MgMnGe2N4 (Cm) by SevenNet-0 (machine-learned potential) (remark: without LO-TO splitting) => top optical phonon 745 cm-1